Computed values

At the DFT (r2SCAN) level, NaAuF4 (space group I4/mcm) shows a mean electron effective mass of 2.80 m_e.

At the DFT (r2SCAN) level, Sc3NiIn (space group P63/mmc) shows an interband ε2 (0.5 eV) of 47, an interband ε2 (0.75 eV) of 39, an interband ε2 (1 eV) of 32, an interband ε2 (1.25 eV) of 23, an interband ε2 (1.5 eV) of 23 and an interband ε2 (2 eV) of 20.

At the r²SCAN shifted to the HSE06 gap level, Cu4W3MoO16 (space group P1) shows an onset of direct absorption at 1 per μm of 3.48 eV, a computed onset above band gap of 0.08 eV, an onset of direct absorption at 10 per μm of 3.80 eV, a direct absorption at 589 nm of 0.00 per μm and an efficiency of an ideal solar cell 0.5 μm thick by direct absorption of 1.3 %.

At the r²SCAN+rVV10 level, NaPb2CeS4 (space group P2/m) shows a mean electron effective mass of 4.50 m_e.